Within rVV10, PtTiHfS6 (space group Cm, #8) (remark: without LO-TO splitting) is found to have a highest phonon wavenumber at q = 0 (without LO–TO splitting) of 344 1/cm. Ti2GeN (space group P6_3/mmc, #194) (shear strain of +6.75% between the [0001] and [1-100] directions) was studied in vdW-DF-cx, where its D(E) averaged from about 0.2 eV below to about 0.2 eV above E_F equals 0.549 states/eV per atom. selenospinel Rh2CuSe4 (-0.75% equibiaxial strain in (100)) was studied in MACE-MPA-0 (machine-learned potential), where its cell volume per atom equals 20.1 Å³ per atom. cubic antiperovskite Sr3SiO was studied in vdW-DF-C09, where its longitudinal sound speed in the polycrystalline material equals 5.259 km/s, its polycrystalline transverse sound velocity equals 3.271 km/s and its Debye temperature from elastic constants equals 367.8 K. Within revTPSS, Ba2AgSbO6 (space group I4/m) (+2.4% uniaxial strain along [001], other dimensions held) is found to have a computed energy band gap of 1.09 eV. Within HSE06, Sn3GaAu2Ca2 (space group Cm, #8) (at 0.5 GPa) is found to have a cell volume per atom of 23.4 Å³ per atom. Within r2SCAN, InCo2Nb2 (space group P4/mbm, #127) (-1.5% uniaxial strain parallel to [100]) is found to have a cell volume per atom of 15.1 Å³ per atom. Within PBEsol, CaSc2FeSe6 (space group R-3) is found to have a magnetic moment per atom of 0.18 Bohr magnetons per atom.